Calculated properties

Crystal  Case  Method  Remark  E(substitutional Ar) − E(most stable Ar state there) [eV]  Relative energy of the substitutional Ar–vacancy pair on Ru sites, referenced to the most stable Ar state there [eV]
Ar diffusion along the coincidence interface of Ru(0001) with Ti-terminated TiN(111)  matched at 16:13 surface cells, rotated by 13.9°, TiN strained by 0.3% and 0.3%  RPBE  the same calculation in r2SCAN missed its lab check; an idealized interface  0.11  0.00